First-principles data

crystal  symmetry  theory  hole conductivity effective mass (directional harmonic mean) [m_0]  shear modulus (VRH average) [GPa]  E_VRH [GPa]  second-order elastic constant C11 [GPa]  second-order elastic constant C12 [GPa]
Ti2Rh2BiAs  P-4m2, No. 115  optB86b-vdW  0.608  47.60  128.8  214.0  105.8